DFT results

Calculations on rhombohedral antimony(III) sulfide (R-3m) with r²SCAN+rVV10 shifted to the HSE06 gap yield a n_o(589 nm) of 5.70 and a real part of the refractive index for E ∥ c at 589 nm of 4.13. Experimentally, Sb2S3 (amorphous) has a refractive index of 3.148 (at 633 nm, ellipsometry) and a refractive index of 2.943 (at 800 nm, ellipsometry).
With r²SCAN+U, we obtain for monoclinic Pb2MnB2O6 (C2/m) an electron density-of-states effective mass of 0.52 m0, a conduction band effective density of states N_c at 300 K of 9.5e+18 per cm³, a ΔE to next CB (same spin) of 0.83 eV, a m_h* of 38 m0, a density-of-states mass m_d* for holes of 21 m0 and a valence-band effective DOS at 300 K of 2.4e+21 per cm³.